First-principles data

triclinic Ti2Hf5C7 (P-1), neutral Hf vacancy (site 3 of 3), 42-atom cell; DFT-PBEsol; density of states within about 0.4 eV of the Fermi level 0.254 states/eV per atom
hexagonal Bi3Au2 (P63/mmc), neutral Bi vacancy (6-fold site), 30-atom cell; DFT-PBEsol; density of states within about 0.4 eV of the Fermi level 0.440 states/eV per atom
rhombohedral trinickel carbide, Ta replacing Ni, 1 in 24; DFT-HSE06; density of states within about 0.4 eV of the Fermi level 0.326 states/eV per atom
orthorhombic palladium disulfide (PdS2) (Pnnm); DFT-HSE06; density of states within about 0.4 eV of the Fermi level 0.407 states/eV per atom
tetragonal In2BaSb (P4mm), neutral Sb vacancy, 32-atom cell; BEEF-vdW; density of states within about 0.4 eV of the Fermi level 0.371 states/eV per atom
monoclinic GaIr2 (P2/m); r²SCAN+SOC; density of states within about 0.4 eV of the Fermi level 0.547 states/eV per atom
trigonal CoTiSi (P31m), Rh replacing Si (next to 6 Co and 3 Ti), 1 in 9; vdW-DF2; density of states within about 0.4 eV of the Fermi level 0.873 states/eV per atom
triclinic Sn3CuSr3 (P-1); optB88-vdW; density of states within about 0.4 eV of the Fermi level 0.364 states/eV per atom
pyrite-type palladium diselenide, vanadium replacing Pd, 1 in 8; r²SCAN+SOC; density of states within about 0.4 eV of the Fermi level 0.611 states/eV per atom
orthorhombic Al2CoTeO8 (Cmmm); DFT-PBEsol; density of states within about 0.4 eV of the Fermi level 0.195 states/eV per atom; spin polarisation near the Fermi level -66.81 %; largest spin moment on one atom 0.607 μB
tetragonal Cd4Pt2Sr (P42/mnm); DFT-r2SCAN; density of states within about 0.4 eV of the Fermi level 0.350 states/eV per atom
MgPd2Cu (C2/m), Zn substituting for Cu, 1 in 8; DFT-HSE06 (remark: doubtful: it relaxed to a cell whose proportions differ from the given one's by over 8%); density of states within about 0.4 eV of the Fermi level 0.182 states/eV per atom
L10 PtNi, Cd replacing Pt, 25% Cd; vdW-DF-cx+SOC (remark: doubtful); density of states within about 0.4 eV of the Fermi level 1.311 states/eV per atom; net spin moment of the cell 1.536 μB; largest spin moment on one atom 0.294 μB
trigonal Zr2O (P-31m), neutral O self-interstitial, 27-atom cell; DFT-PBEsol; density of states within about 0.4 eV of the Fermi level 0.437 states/eV per atom
Zr2Cr3Si (P63/mmc); DFT (LDA); density of states within about 0.4 eV of the Fermi level 0.913 states/eV per atom
tetragonal GaCaBa (P4/nmm), neutral O at an interstitial site, 24-atom cell; DFT-r2SCAN; density of states within about 0.4 eV of the Fermi level 1.145 states/eV per atom